Calculated properties

formula  system  method  remark  quadrupole coupling C_Q of ¹⁷O [MHz]
amorphous form of InGaZnO4  O atom (bonded to 1 In, 1 Ga and 2 Zn; 3.08 Å from the defect) at interstitial H (charge +1; as a hydroxyl; nearest metals Zn at 2.3 Å, Ga at 2.5 Å, Zn at 2.6 Å, Ga at 2.7 Å and Zn at 3.4 Å)  HSE06 on r2SCAN geometries  such values missed their lab check; a learned potential made the glass  -3.04